First-principles data

When Ga₂GeTe (I4̄2d) (+1% biaxial strain in the (001) plane) is calculated with DFT-PBEsol, the average volume per atom is 27 Å³ per atom.